| compound | space group | functional | bulk modulus [GPa] |
|---|---|---|---|
| tetragonal ZrVAs | I4/mmm | r²SCAN | 145 |
| Rb2Au3Pb | Pmma | r²SCAN | 32 |
| hexagonal La2O2S | - | r2SCAN+rVV10 | 108 |
| orthorhombic CuInSeS | I212121 | r²SCAN | 67 |
| tetragonal BaAu2O4 | I41/a | r²SCAN | 104 |
| L21 Fe2CrAl | - | r²SCAN | 132 |
| cubic TbTe | Fm-3m | r²SCAN | 69 |
| triclinic YMoN2 | P-1 | r²SCAN | 231 |
| hexagonal CaNi3Zn2 | P6/mmm | r2SCAN+rVV10 | 119 |
| NiAuSb4 | P21/c | r²SCAN | 89 |
| TaV2C | C2/m | r²SCAN | 223 |
| monoclinic BaMn6O12 | C2/m | r2SCAN+U | 142 |
| orthorhombic Mg3Zn2Ga3 | Pmmm | r²SCAN | 60 |
| Ta3GaSi | Cmmm | r²SCAN | 212 |
| O3-NaTiO2 | - | r²SCAN | 133 |
| orthorhombic KAu3Cd2 | Cmcm | r²SCAN | 46 |
| P4Se5 | P21 | r2SCAN+rVV10 | 12 |
| monoclinic Nd2Si2O7 | C2/m | r²SCAN | 131 |
| monoclinic SnSe2 | P21/c | r2SCAN+rVV10 | 11 |
| rhombohedral MgPtF6 | R-3 | r²SCAN | 37 |
| monoclinic SrFe(PO4)F2 | P21/c | r2SCAN+U | 94 |
| hexagonal Ti5Si3N | P63/mcm | r²SCAN | 172 |
| Sr3Fe2MoO9 | P21/c | r2SCAN+U | 159 |
| monoclinic Sc4Te5S | C2/m | r2SCAN+rVV10 | 43 |
| spinel CoMn2O4 | - | r2SCAN+U | 155 |
| triclinic Ca3Fe2Re2O12 | P1 | r2SCAN+U | 128 |
| MnIr2 | Cm | r²SCAN | 252 |
| orthorhombic Pm2Au5 | Ibam | r²SCAN | 95 |
| tetragonal MgNi2O4 | I41/amd | r2SCAN+U | 168 |
| CaLaFeSnO6 | Pc | r2SCAN+U | 171 |
| tetragonal AgZnGaTe3 | I-42d | r2SCAN+rVV10 | 50 |
| anti-PbCl2-type Rb2S | - | r²SCAN | 17 |